Crystal; Space group; Method; V/N [Å³ per atom]
Y₂CoNiAl₄; Amm2, #38; DFT (r2SCAN); 17.7
Zr2AuGa3; Cm; DFT (r2SCAN); 17.9
UFeGa; P6̄2m, #189; DFT (r2SCAN); 17.2
Cs₄PaO₂(CO₃)₃; C2/c, #15; DFT (r2SCAN); 19.2